| Formula | Symmetry | Method | Bulk modulus K [GPa] |
|---|---|---|---|
| Ba4Nb14O23 | Cmmm | r2SCAN | 181 |
| B1 Ge15 Nb32 | Cm | PBEsol | 194 |
| Li₂ThI₆ | P321, No. 150 | r2SCAN+rVV10 | 17 |
| La4 Si1 Te3 | Cmmm | r2SCAN | 56 |
| scandium tantalum oxide (ScTaO$_{4}$) | C2/m | r2SCAN | 177 |
| Sc5Hg2B8 | Immm | r2SCAN | 139 |
| Ir3 S2 Te6 | R-3 | r2SCAN | 86 |
| As2 Cd1 Mg1 Se1 Sr2 | P2/m | r2SCAN | 50 |